First-principles data

| compound | theory | D(E) averaged from about 0.2 eV below to about 0.2 eV above EF [states/eV per atom] |
|---|---|---|
| C15 ScNi2 | LDA | 0.723 |